Calculations on a lone Na ad-atom on Ag(111) with r2SCAN+rVV10 yield a nearest-neighbor Ag distance at the saddle point of the minimum-barrier hop of 2.90 Å, a height above the topmost atom of the clean surface at the saddle point of the lowest-barrier hop of 2.45 Å, a q_Bader(TS), lowest-barrier hop of 0.82 e and a magnitude of the adatom's Hirshfeld magnetic moment (spin only) at the easiest hop's transition state of 0.00 μB.